When Ca₂NF (P3̄m1, trigonal) is calculated with PET-MAD-S 1.6+D3(BJ) (machine-learned potential), the E_form is -2.24 eV/atom.